{"compound": "CdHg2Zn2S5", "space_group": "R3m, rhombohedral", "system": "In atom occupying a Cd lattice site, substitution level 1/4", "method": "r²SCAN+SOC", "energy of substitution [eV]": 0.75}
{"compound": "Ba3Sr", "space_group": "P-6m2, hexagonal", "system": "La atom occupying a Ba lattice site (next to 12 Ba), substitution level 1/27", "method": "r2SCAN", "energy of substitution [eV]": 0.66}
{"compound": "β-TaNO", "system": "Au atom occupying a Ta lattice site, substitution level 1/8", "method": "r2SCAN", "energy of substitution [eV]": 10.93}
{"compound": "B2 TiRu", "space_group": "Pm-3m", "system": "As substituting for Ti, 1 in 16", "method": "r²SCAN+SOC", "energy of substitution [eV]": 0.92}
{"compound": "Si3CGe2", "space_group": "P3m1, trigonal", "system": "Sn atom occupying a Ge lattice site (site 1 of 2), substitution level 1/8", "method": "SevenNet-l3i5 (machine-learned potential)", "remark": "doubtful: it relaxed to a cell whose proportions differ from the given one's by over 8%", "energy of substitution [eV]": 1.01}
{"compound": "Cd2Zn3SSe4", "space_group": "C2, monoclinic", "system": "Li atom occupying a Zn lattice site (next to 1 S and 3 Se), substitution level 1/9", "method": "PBEsol", "energy of substitution [eV]": 0.23}
{"compound": "tetragonal scheelite bismuth orthovanadate", "system": "Zr atom occupying a vanadium lattice site, substitution level 1/4", "method": "rev-vdW-DF2", "remark": "doubtful: it includes the strain energy of another functional's geometry", "energy of substitution [eV]": -0.62}
{"compound": "barium indate", "space_group": "Ima2, orthorhombic", "system": "Ge atom occupying an In lattice site (6-fold site), substitution level 1/8", "method": "LDA", "remark": "doubtful: it includes the strain energy of another functional's geometry", "energy of substitution [eV]": 0.22}
{"compound": "Si7CGe6", "space_group": "R3, rhombohedral", "system": "B atom occupying a Si lattice site (site 3 of 3), substitution level 1/14", "method": "LDA", "energy of substitution [eV]": 0.78}
{"compound": "Ga3Se2S", "space_group": "P3m1", "system": "P substituting for S (site 2 of 2), 1 in 6", "method": "SevenNet-0+D3(BJ) (machine-learned potential)", "energy of substitution [eV]": 1.27}
{"compound": "NbSi4C5", "space_group": "P3m1, trigonal", "system": "Fe atom occupying a Nb lattice site, substitution level 1/7", "method": "MACE-MPA-0 (machine-learned potential)", "energy of substitution [eV]": 0.73}
{"compound": "KInGe2O6", "space_group": "C2/c", "system": "S substituting for O (site 2 of 3), 1 in 24", "method": "r2SCAN", "energy of substitution [eV]": 3.15}
{"compound": "ScZn2Ga2", "space_group": "I4/mmm, tetragonal", "system": "Tl atom occupying a Ga lattice site, substitution level 1/10", "method": "r²SCAN+SOC", "remark": "doubtful: it includes the strain energy of another functional's geometry", "energy of substitution [eV]": 1.20}
{"compound": "Al2Ge2O7", "space_group": "P2_1/m, monoclinic", "system": "Si atom occupying a Ge lattice site (site 1 of 2), substitution level 1/8", "method": "LDA", "remark": "doubtful: it includes the strain energy of another functional's geometry", "energy of substitution [eV]": -3.11}
{"compound": "CaAl2Te4", "space_group": "Cccm, orthorhombic", "system": "Si atom occupying an Al lattice site, substitution level 1/12", "method": "r²SCAN+SOC", "remark": "doubtful: it includes the strain energy of another functional's geometry", "energy of substitution [eV]": 2.18}
{"compound": "hexagonal GST-147", "system": "Zr atom occupying a Sb lattice site (site 2 of 2), substitution level 1/16", "method": "r²SCAN+rVV10", "energy of substitution [eV]": -1.82}
{"compound": "BaCa2MgSi2O8", "space_group": "P-3, trigonal", "system": "Ag atom occupying a Ca lattice site, substitution level 1/6", "method": "r2SCAN", "energy of substitution [eV]": 7.83}
{"compound": "Ba4N2FBr", "space_group": "R-3m, rhombohedral", "system": "S atom occupying a N lattice site, substitution level 1/8", "method": "MACE-MPA-0 (machine-learned potential)", "energy of substitution [eV]": -2.17}
{"compound": "Ca3Ag3Ga", "space_group": "P-1, triclinic", "system": "Cd atom occupying a Ga lattice site, substitution level 1/4", "method": "r2SCAN", "energy of substitution [eV]": 0.30}
{"compound": "RuIrCu2Al8", "space_group": "P422, tetragonal", "system": "Co atom occupying a Cu lattice site (next to 8 Al and 2 Ru), substitution level 1/8", "method": "MS1", "remark": "doubtful: it includes the strain energy of another functional's geometry", "energy of substitution [eV]": -0.43}
{"compound": "Ta3Nb3Co7", "space_group": "R3m, rhombohedral", "system": "Sn atom occupying a Ta lattice site (16-fold site), substitution level 1/12", "method": "HSE06", "remark": "doubtful: it includes the strain energy of another functional's geometry", "energy of substitution [eV]": -0.12}
{"compound": "VCo3", "space_group": "Pm-3m, cubic", "system": "Cr atom occupying a vanadium lattice site, substitution level 1/8", "method": "r²SCAN+rVV10", "energy of substitution [eV]": 1.27}
{"compound": "HfTi4Se8Te2", "space_group": "P-3m1, trigonal", "system": "Zr atom occupying a Ti lattice site (site 1 of 2), substitution level 1/12", "method": "HSE06+D3(BJ)", "energy of substitution [eV]": -0.70}
{"compound": "IrIn6", "space_group": "P4/mmm", "system": "Cd substituting for In (site 1 of 3), 1 in 24", "method": "SCAN+rVV10", "remark": "doubtful: it includes the strain energy of another functional's geometry", "energy of substitution [eV]": 0.05}
{"compound": "full-Heusler CrCo2Ga", "system": "Ge atom occupying a Ga lattice site, substitution level 1/8", "method": "r2SCAN", "energy of substitution [eV]": -0.23}
{"compound": "chalcopyrite zinc silicon arsenide", "system": "Ni atom occupying a Zn lattice site, substitution level 1/8", "method": "MACE-MPA-0 (machine-learned potential)", "energy of substitution [eV]": 0.57}
{"compound": "Sn3Ge3Si2", "space_group": "Pm, monoclinic", "system": "Sb atom occupying a Sn lattice site (next to 3 Ge and 1 Sn), substitution level 1/12", "method": "r2SCAN", "energy of substitution [eV]": 0.55}
{"compound": "Hf3Zr4TiN8", "space_group": "R-3m, rhombohedral", "system": "C atom occupying a N lattice site (next to 3 Hf and 3 Zr), substitution level 1/16", "method": "SevenNet-0 (machine-learned potential)", "energy of substitution [eV]": 1.43}
{"compound": "In3Ga2As4Sb", "space_group": "R3m, rhombohedral", "system": "Hg atom occupying a Ga lattice site (site 2 of 2), substitution level 1/8", "method": "r²SCAN+D4", "remark": "doubtful", "energy of substitution [eV]": 1.10}
{"compound": "InGa6As6Sb", "space_group": "Cm, monoclinic", "system": "Sn atom occupying a Ga lattice site (site 5 of 6), substitution level 1/18", "method": "r²SCAN-L", "remark": "doubtful: it includes the strain energy of another functional's geometry", "energy of substitution [eV]": 1.21}
{"compound": "Co2MoSi3", "space_group": "R3m", "system": "Ge substituting for Si (site 1 of 3), 1 in 12", "method": "LDA", "remark": "doubtful: it includes the strain energy of another functional's geometry", "energy of substitution [eV]": 0.57}
{"compound": "Mg2TiIr5B2", "space_group": "P4/mbm, tetragonal", "system": "Ag atom occupying an Ir lattice site (4-fold site), substitution level 1/20", "method": "PBEsol", "energy of substitution [eV]": 2.07}